With r2SCAN+rVV10, we obtain for the tetragonal Al2CuNi3(110) surface in P4/mmm (t_film = 6.1 Å) a calculated Eg of 0.0 eV.
Calculations on germanium on the arsenic site (site 4 of 4) in tetragonal Ga6InAs7 in I-4m2 (substitution level 1/35) with PBEsol yield a substitutional energy of 1.1 eV.
With r2SCAN+rVV10, we obtain for the (10-10) surface of LaScCu4 in P6/mmm (11.0 Å film) a work function φ of 4.1 eV.
With r2SCAN, we obtain for CsHgBrICl in P21/m a heat of formation of -1.3 eV per atom.
With r2SCAN, we obtain for nitrogen on the carbon site in hexagonal Y2CSe in P6_3/mmc (substitution level 1/8) a substitutional energy of -2.4 eV.
With SevenNet-l3i5 (machine-learned potential), we obtain for rhombohedral Al3CuCo in R3m an incompressibility of 103 GPa.
Calculations on the tetragonal Ni4W(101) surface in I4/m (t_film = 9.0 Å) with MEAM (force field) yield a surface energy σ of 2.0 J/m^2.
With r2SCAN, we obtain for a neutral native gallium interstitial in hexagonal GaAu2Y3Mg3 in P-62m (27 atoms per supercell, pure elements as reference) a defect formation energy of 1.2 eV.